1. RuNi3Ge2Si2 (space group Pm): GGA-PBEsol mass density 7.731 g/cm³, mean nearest-neighbour distance 2.335 Å, unit cell dimension a 5.522 Å, unit cell dimension b 3.094 Å, unit-cell parameter c 6.016 Å, β (conventional cell) 90.04 degrees
2. orthorhombic BaMgO₆Ti₂ (space group No. 25): GGA-PBE (remark: without LO-TO splitting) top zone-centre optical mode 790 cm-1
3. rhombohedral Cr₂MoN₅Ti₂ (space group No. 160): SevenNet-l3i5 (machine-learned potential) (remark: without LO-TO splitting) top zone-centre optical mode 604 cm-1
4. MgGeO2 (space group P4mm): LAK effective mass of electrons 0.54 m_0
5. Hf2Ti2CN3 (space group Cm): PET-MAD-S 1.6 (machine-learned potential) average volume per atom 10.8 Å³ per atom
6. InGaAl3P5 (space group Imm2), +2.4% biaxial strain in the (010) plane: PET-OMat-S (machine-learned potential) elastic strain energy 12.25 meV per atom, mean in-plane stress (negative in compression) 3.644 GPa
7. orthorhombic Co₂PtSi₆ (space group No. 71): r²SCAN mean density of states in a window of roughly ±0.2 eV centred on E_F 0.275 states/eV per atom
8. trigonal ordered W₀.₅Mo₀.₅Se₂ (space group No. 164): PBE+D3(BJ) average volume per atom 19.8 Å³ per atom
9. hexagonal Ge₃Ti₃V₂ (space group No. 193), +0.8% uniaxial strain along [0001]: r²SCAN mean density of states in a window of roughly ±0.4 eV centred on E_F 0.678 states/eV per atom, elastic strain energy 0.944 meV per atom, uniaxial stress σ (positive in tension) 2.663 GPa
10. orthorhombic AlN₄Sc₂Y (space group No. 67): GGA-PBE harmonic average of the effective mass of holes over crystal directions 0.365 m_0, total energy with respect to the I4/mmm-ordered phase 29.08 meV per atom
11. SSe₇Sn₂Zr₂, isolated sheet: WC calculated VBM–CBM gap 0.00 eV
12. GeSiC2 (space group R3m): PBE+D3 calculated lowest direct band-gap energy E_dir 2.205 eV